DFT results

Pt6In8Si (R-3)
functional: SCAN+rVV10
density of states within about 0.4 eV of the Fermi level: 0.227 states/eV per atom

Zr2Hf4TaMoGe4 (I4mm)
functional: HSE06 hybrid DFT
volume: 18.7 Å³ per atom

Rh2O3(II)-type Fe2O3 (Pbcn), -2.25% biaxial strain in the (100) plane
functional: vdW-DF2
density of states within about 0.4 eV of the Fermi level: 1.240 states/eV per atom
spin polarisation near the Fermi level: -26.17 %
largest spin moment on one atom: 3.362 μB
experiment: unstrained Fe2O3 (α, corundum, R-3c): ordered moment = 5 μB (for Fe, approximate, neutron diffraction)

GeSi7 (R-3m), biaxial ε_∥ = +2.4%, (0001) plane
functional: r2SCAN meta-GGA
volume: 22.4 Å³ per atom

CrPt2Cd (P4/mmm)
functional: HSE06 hybrid DFT
formation energy: -0.45 eV per atom

InGa2Al3P6 (R3), lattice fixed to that of InGa2Al3As6
functional: GGA-PBEsol
calculated smallest direct gap: 1.086 eV

Ga7As4Sb3 (R3)
functional: GGA-PBEsol
formation energy: -0.22 eV per atom

In2AsSb (P1)
functional: HSE12s
remark: doubtful: it includes the strain energy of another functional's geometry
energy relative to the Pmc21 order: 8.756 meV/atom

Ti3ZrBi2P2 (P3m1)
functional: PET-OMat-S (machine-learned potential)
elastic constant C44: 82.04 GPa
Poisson's ratio (Hill average): 0.274
longitudinal speed of sound in a polycrystal: 4.820 km/s
transverse speed of sound in a polycrystal: 2.691 km/s
elastic Debye temperature: 329.7 K

TiCrPd4 (C2/m)
functional: GGA-PBEsol
remark: not the ground state
lowest optical phonon at the zone centre (negative if imaginary): 98.19 cm⁻¹

RuPtAgAl (F-43m)
functional: r2SCAN meta-GGA
remark: doubtful
lowest optical phonon at the zone centre (negative if imaginary): 100.3 cm⁻¹

TiCo7 (Fm-3m), biaxial ε_∥ = -2.25%, (001) plane
functional: DFT-LDA
volume: 10.2 Å³ per atom

TlSe-type InGaSe2, initial space group P4/ncc
functional: HSE03
calculated band gap: 0.00 eV

ZnNi5 (Cmmm), on the lattice of MgNi5
functional: r2SCAN meta-GGA
magnetic moment: 0.48 μB per atom

TiPdZn6 (C2/m)
functional: MS-B86bl
density of states within about 0.2 eV of the Fermi level: 0.527 states/eV per atom

C10H6Se2 (P-1), 0.5 GPa
functional: r2SCAN+rVV10
electron effective mass: 1.26 electron masses

Cd6Zn (R-3)
functional: HSE12s
calculated band gap: 0.00 eV

CsRbAgBi (Ama2)
functional: SCAN
electron effective mass: 0.20 electron masses

Ir2PtNi (Pmm2)
functional: GGA-PBEsol
formation energy: 0.00 eV per atom

C24H22N2O4 (P-1)
functional: HSE06+D3(BJ)
electron effective mass: 2.48 electron masses

Co4Pd3Ni3 (P3m1)
functional: GGA-PBEsol
density of states within about 0.2 eV of the Fermi level: 1.147 states/eV per atom
spin polarisation near the Fermi level: -67.72 %
largest spin moment on one atom: 1.883 μB

CF2OS (P21/c), biaxial ε_∥ = -2.25%, (010) plane
functional: HSE06+BSE
binding energy of the lowest direct exciton: 3.489 eV

CrRh2Pb (I4/mmm), -1% biaxial strain in the (001) plane
functional: r2SCAN meta-GGA
magnetic moment: 0.00 μB per atom

UNi5Si3 (P4/mmm)
functional: WC
calculated band gap: 0.00 eV

Zn3MgO (Pm-3m)
functional: GGA-PBEsol
formation energy: -0.10 eV per atom

Ti4Si2CN (P-3m1)
functional: r2SCAN meta-GGA
volume: 12.5 Å³ per atom

Y2TaP3O (Immm)
functional: r2SCAN meta-GGA
formation energy: -1.57 eV per atom

Sn3SbO4F3 (R3)
functional: SevenNet-l3i5 (machine-learned potential)
remark: without LO-TO splitting
highest zone-center phonon: 677 cm⁻¹

C16H4F6P2S2 (P-1)
functional: DD-RSH-CAM
calculated band gap: 3.24 eV

In4ZrTe4 (P-1), uniaxially strained by +2% along [001], zero transverse strain
functional: GGA-PBEsol
energy relative to the unstrained cell: 2.207 meV/atom
uniaxial stress, positive in tension: 1.148 GPa

Hg2SeTe (Pmmn)
functional: GGA-PBEsol
density of states within about 0.2 eV of the Fermi level: 0.516 states/eV per atom

Ba4Zn6TlSiSn8 (I-42m)
functional: r2SCAN meta-GGA
calculated band gap: 0.00 eV